Calculated properties

formula & theory & remark & result \\
\hline
isolated Au adatom on Pt(111) & r²SCAN+rVV10 & the program warned about an electronic state & distance to the closest Pt atom at the energetically most favorable site 2.65 Å; z$_{ad}$ − z$_{top}$(clean) at the lowest-energy site 2.03 Å; Bader charge at the most stable site 0.02 e; absolute Hirshfeld spin moment of the adatom at its most stable site 0.00 μB; energy in the hcp hollow less that in the fcc hollow 0.139 eV \\
isolated Cu adatom on one Pt layer pseudomorphic with Ru(0001) & r²SCAN+rVV10 & the added element's arrangement is assumed & d$_{TS}$(ad–Pt), shortest, lowest-barrier hop 2.43 Å; transition-state height above the clean surface's topmost atom, for the lowest-barrier hop 1.96 Å; net atomic charge from Bader analysis at the saddle of the easiest hop 0.37 e; adatom spin moment magnitude (Hirshfeld) at the lowest-barrier hopping saddle point 0.00 μB \\